First-principles data

Crystal & Space group & Case & Theory & Remark & Result & observed \\
\hline
AlIn$_{2}$Sb$_{3}$ & I$\bar{4}$m2, no. 119 & - & DFT-PBE & - & formation enthalpy -0.13 eV per atom & - \\
K3LiGe4 & Pnma & Sr substituting for K (16-fold site), 1 in 12 & DFT-PBEsol & - & length of lattice vector a 7.554 Å; lattice constant b 9.756 Å; cell parameter along the c axis 12.31 Å; avg. dopant–NN distance (16 neighbors) 3.807 Å; relative change in volume per atom -1.116 % & - \\
willemite-II Si$_{3}$N$_{4}$ & - & C on the N site, 1 in 16 & DFT-HSE06 & doubtful & computed largest energy gap near the Fermi level 2.432 eV; net spin magnetic moment per cell 1 μB & undoped Si3N4 (amorphous): band gap = 5.0 eV (approximate value) \\
Ti$_{2}$HfN$_{3}$ & I4/mmm, no. 139 & O on the N site (next to 4 Hf and 2 Ti), 1 in 15 & DFT-PBEsol & - & substitution energy E$_{sub}$ -1.42 eV & - \\